Calculated properties

According to DFT-HSE06, substitutional vanadium in cubic diamond (C) (charge 0, spin 1/2, about D2d symmetry, nucleus: V with 12 C at 1.81 to 2.58 Å, part of the defect and with the most spin) (remark: transition-metal guests' couplings missed their lab check; the orbital term is left out, and may be large) has an axial ⁵¹V hyperfine coupling b (A∥ = a + 2b) of -88.2 MHz.
At the DFT-HSE06 level, an interstitial titanium atom (Ti_i) in CdI2-type HfS2 (remark: a lower state may be missing; a less sure level; less sure for a partly filled d or f shell; this method missed its lab check) shows a transition level above valence band (+3/+2) of 0.94 eV and a transition level below conduction band (+3/+2) of 0.92 eV.
At the DFT-PBEsol level, the band of the torsion of OH bonded to Hf (the higher in wavenumber of 2 such; one mode per cell) at the reacting site after the step O-Hf(C5H5)(NMe2)(OH)* + H2O → O-Hf(C5H5)(OH)2* + HNMe2 (earlier: HfCp(NMe2)3 binds at O-H and loses NMe2 as HNMe2, then H2O replaces the grafted group's NMe2 with OH, releasing HNMe2) on α-cristobalite SiO2(101) with 4.9 single silanols per nm² (1.6 nm² cell) (remark: not checked against measurements; the product may have lower forms; less sure, as it couples to atoms that were held; rough, from few k-points) shows an infrared intensity (per cell, summed over both in-plane directions) of 49 km/mol.
According to HSE06+D3(BJ), an O vacancy with added H near the interface of amorphous Al2O3 on SnO(001) (located in SnO, interface 1 at a distance of 2.7 Å) (remark: one site in one model; includes a wider rearrangement of the stack; the passivant doesn't stay bonded at the defect; an unsure charge correction; its depth differs with its charge; not checked against measurements) has a binding energy (positive if bound) relative to a free H atom (Fermi level at the VBM of SnO) of 3.21 eV, a binding energy (positive if bound) relative to a free H atom (Fermi level at mid-gap of SnO) of 3.08 eV and a binding energy (positive if bound) relative to a free H atom (Fermi level at the CBM of SnO) of 2.96 eV.